Calculated properties

ωB97M-V//r²SCAN+rVV10 gives the reaction Co(Me2amd)* + Cl* → CoCl(Me2amd)(g) (Me2amd = N,N'-dimethylacetamidinate) at the added Co atom (originally bonded to 4 Cl) on CoCl2(10-14) with one added CoCl2 unit (1.49 nm^2 surface supercell) (remark: not checked against measurements; another spin state is close in energy) a desorption energy of the etch product of 1.95 eV. binary-encounter-Bethe (BEB) theory on G0W0 levels//ωB97X-D3(BJ) predicts that gaseous ZrHF2 (name: difluorohydridozirconium) (remark: not checked against measurements) has a peak total electron-impact ionization cross section of 7.44 Å² and an electron energy at the peak of the ionization cross section of 88 eV. ωB97M-V//ωB97X-D3(BJ) predicts that the gas-phase dissociative electron attachment e⁻ + NbF4(NEtMe) → NbF4 + NEtMe⁻ (remark: not checked against measurements) has a thermochemical threshold energy at 0 K of 2.41 eV. r²SCAN gives a Zn atom (bonded to 4 O; to 5 O without the defect; 3.13 Å from the defect) at an O vacancy holding one H (charge +1; as H on metal; the missing O was bonded to 4 In; nearest metals In at 2.0 Å, In at 2.4 Å, In at 2.5 Å, In at 2.7 Å and Zn at 3.1 Å) in amorphous In-Zn oxide (In:Zn = 5:1) (remark: not checked against measurements; a learned potential made the glass; without the cell's charged background, about 0.2 eV higher per unit of positive charge; with the core hole its sign may differ) an initial-state Zn 1s binding-energy shift (relative to its element's mean in the defect-free film) of 0.18 eV and an initial-state Zn 1s binding-energy shift (relative to the same atom without the defect) of -0.07 eV. rev-vdW-DF2 predicts that an ordered monolayer of the amine C12H27N (R-NH2 → RNH2*, R = dodecyl) on bare hex-La2O3(0001) (coverage 4.99 molecules nm⁻², 2 per surface cell) (remark: this kind of calculation missed its lab check; such tilts were far too large) has a mean tilt of the tails from the surface normal of 41 degrees. vdW-DF2 gives SiH3(NiPr2) adsorbed on the clean Cu(100) surface (coverage 0.99 per nm², reacted: split into SiC6H16N (on Cu) and H (on Cu), 1 Si-H bond opened) (remark: the same calculation in r2SCAN+rVV10 missed its lab check; other products may be lower) a reactive adsorption energy from the gas (negative if exothermic) of -0.16 eV. HSE06 gives substitutional Co on the Ti site in tetragonal SrTiO3 (charge -1, spin 2, about C1 symmetry, nucleus: Ti with 6 O at 1.88 to 2.05 Å, 3.89 Å from the atom with the most spin) (remark: the ground state is unsure; some of the distortion may be the host's own) a net spin on the atom (in its Voronoi cell) of 0.011 electrons, a net s spin on the atom (in its PAW sphere) of 0.001 electrons, a net p spin on the atom (in its PAW sphere) of 0.004 electrons and a net d spin on the atom (in its PAW sphere) of 0.007 electrons. r²SCAN+rVV10 predicts that polar orthorhombic (Pca21) Hf0.5Zr0.5O2 with Sn on 6.25% of the cation sites ((111) film at 0% biaxial strain, one quasi-random Hf15Zr15Sn2O64 cell, lowest unconstrained path found for polarization reversal in 32 formula units) (remark: not checked against measurements) has a switching barrier of 56.7 meV per formula unit. PBEsol gives a N–Cl defect pair (N_S–Cl_S) in 2H-MoS2 (2H polytype, at the measured lattice, charge -1, Cs symmetry, local vibrational mode: the highest of 4) a harmonic wavenumber of 596 cm-1. r²SCAN gives hexagonal ZnO in P63mc, no. 186 (WZ, [10-10] compression, other σij = 0) a true compressive stress (at 12% compressive strain) of 10.6 GPa, a true compressive stress (at 14% compressive strain) of 11.2 GPa, a true compressive stress (at 16% compressive strain) of 11.0 GPa and a true compressive stress (at 18% compressive strain) of 9.11 GPa. binary-encounter-Bethe (BEB) theory on G0W0 levels//ωB97X-D3(BJ) predicts that gaseous VCl3(OtBu) (name: (tert-butoxo)trichlorovanadium) (remark: not checked against measurements) has a total electron-impact ionization cross section at 10 eV of 0.0283 Å², a total electron-impact ionization cross section at 12 eV of 0.345 Å², a total electron-impact ionization cross section at 15 eV of 3.10 Å², a total electron-impact ionization cross section at 20 eV of 9.15 Å², a total electron-impact ionization cross section at 30 eV of 17.7 Å² and a total electron-impact ionization cross section at 50 eV of 24.7 Å². r²SCAN+rVV10 on rescaled rev-vdW-DF2 geometries predicts that a single Ir dopant replacing a host atom 4.3 Å under the Rh(111) surface (remark: the same calculation in rev-vdW-DF2 missed its lab check on pure metals; the slab may have a lower magnetic state) has a substitution energy (Ir taken from solid Ir, Rh returned to solid Rh) of -0.08 eV. PBEsol on HSE06 geometries predicts that a Si–S defect pair (Si_Al–S_N) in 2H-AlN (charge +1, spin 1/2, about Cs symmetry, nucleus: S with 3 Al at 2.23 to 2.27 Å and 1 Si at 2.30 Å, part of the defect, 2.3 Å from the atom with the most spin) (remark: the isotropic part lacks core polarization) has an isotropic ³³S hyperfine coupling a of 1.14 MHz and an axial ³³S hyperfine coupling b (A∥ = a + 2b) of 0.39 MHz. TASK on r²SCAN geometries gives AlP (space group F-43m) doped with 7.6×10²⁰ cm⁻³ Si occupying 3.12% of the Al sublattice (periodic dopants in the neutral charge state, lattice vectors of the r2SCAN-relaxed undoped host, spin-orbit effects omitted) (remark: not checked against measurements) a band velocity relative to the undoped band's (corrected for the array's band folding, at the Fermi surface) of 0.95, a spectral weight kept by the unfolded band (at the Fermi surface) of 91 %, a share of the band on Si (at the Fermi surface) of 6.8 % and a share of the band on the replaced atom before doping (at the Fermi surface) of 1.5 %. r²SCAN+rVV10 predicts that a gain peak (mostly the rock of CH3 bonded to N; the higher in wavenumber of 2 such) in the infrared difference spectrum (after less before, reacting groups only, field normal to the surface, 20 cm-1 line width) of the step Hf(NEtMe)4 → Hf(NEtMe)3* + NEtMe* on bare Ge(100), with buckled dimers (p(2×2)) (1.3 nm² cell) (remark: the product may have lower forms) has a harmonic wavenumber of 1231 cm-1. harmonic transition-state theory on RPBE//rev-vdW-DF2 predicts that the reaction Al(CH3)2Cl* → Al(CH3)Cl* + CH3* on Al/Sc-terminated Al3Sc(111) precovered with 2.5 Me-amd per nm² (2.03 nm² cell, Me-amd: N,N'-dimethylacetamidinate) (remark: the layer rearranges into a higher form than its reference, and a lower one may exist; may be too fast, as any rise to the separated fragments isn't counted) has a log10 of the reaction probability per collision from the gas (300 °C, if the layer doesn't block it) of -21.8. PBE0-D3(BJ)//ωB97X-D3(BJ) gives the gas-phase dissociation VH(NHMe)3 → VH(NHMe)2 + NHMe (remark: not checked against measurements) a bond dissociation energy at 0 K of 3.02 eV. PBEsol predicts that C atom adsorption on the (100) surface of cubic TiN in Fm-3m, no. 225 (C adsorbed at the step and coordinated to 1 Ti at its edge and 1 Ti at its base, on unreconstructed stepped (501) with 10.5 Å terraces and steps parallel to [010], one C every 8.4 Å along the step) (remark: not checked against measurements; the surface rearranges with the guest at the step, so a lower structure may exist; on a coarse k-mesh; may be a saddle) has an energy above its best site at the step of 1.96 eV. PBEsol predicts that N diffusion along the coincidence interface of Ir(111) with N-terminated WC-type TaN(0001) (16:13 coincidence cell, rotation angle 13.9°, TaN strained by 2.7% and 2.7%) (remark: the same calculation in r2SCAN missed its lab check; an idealized interface; some host atoms leave their sites in the lowest form) has an energy of the interstitial N above the most stable state of N there of 0.00 eV. binary-encounter-Bethe (BEB) theory on G0W0 levels//ωB97X-D3(BJ) predicts that gaseous Ir(C2H4)(CO) (name: carbonyl(ethylene)iridium) (remark: not checked against measurements) has a total electron-impact ionization cross section at 50 eV of 15.9 Å², a total electron-impact ionization cross section at 70 eV of 16.6 Å², a total electron-impact ionization cross section at 100 eV of 16.1 Å², a total electron-impact ionization cross section at 200 eV of 12.9 Å², a total electron-impact ionization cross section at 500 eV of 7.63 Å² and a total electron-impact ionization cross section at 1000 eV of 4.64 Å². r²SCAN on HSE06 geometries gives a P–N defect pair (P_Si–N_O) in zircon (ZrSiO4) (charge +1, spin 1/2, about Cs symmetry, nucleus: O with 1 P at 1.54 Å and 2 Zr at 2.24 to 2.37 Å, 2.65 Å from the atom with the most spin, mean of 2 alike) (remark: in a test radical the isotropic part was over 25% off the all-electron value) an isotropic ¹⁷O hyperfine coupling a of -4.22 MHz and an axial ¹⁷O hyperfine coupling b (A∥ = a + 2b) of -6.22 MHz. RPBE//rev-vdW-DF2 gives TiF4* on Si-terminated C54-TiSi2(111) with 8.8 preadsorbed CH3* per nm² (cell cross-section 1.36 nm^2) (remark: the same calculation in rev-vdW-DF2 missed its lab check on clean surfaces; the surface itself rearranges; may include a further rebuilding of the surface) an adsorption energy (negative if bound) of 0.08 eV and a change in adsorption energy from the clean surface (positive if weaker) of -0.02 eV. rev-vdW-DF2 on r²SCAN+rVV10 geometries gives the reaction Si-N + H2S → Si-SH + H-N of one molecule with one Si-N bond in a-SiOCN containing 11 at.% H (Si40O40N18C10H14 cell) (at one 1.74 Å bond picked for a low transition state, with the attacked Si bonded to 1 O, 1 N and 2 C, and the leaving N to 1 H and 2 Si at angles of 113° and 121° to the bond) (remark: not checked against measurements; the glass is a bond-switching model) an energy of the molecule beside the bond before it reacts (relative to the free gas and the empty glass) of -0.38 eV. LAK ΔSCF on r²SCAN geometries gives a Zn atom (neighbours O at 1.90, 1.98 and 2.04 Å; H at 1.72 Å; nearest metal Ga at 2.91 Å; 1.72 Å from the defect) at interstitial H (charge -1; as H on metal; nearest metals Zn at 1.7 Å, Zn at 1.7 Å, Ga at 2.5 Å, Ga at 3.1 Å and Ga at 3.3 Å) in a-GaZnO (Ga:Zn = 2:1) (remark: not checked against measurements; a learned potential made the glass; usually not the lowest form at this charge; includes a lasting rearrangement of the glass; without the cell's charged background, about 0.2 eV higher per unit of positive charge) a core-level Zn 2p binding-energy shift (relative to its element's mean in the defect-free film) of 0.11 eV.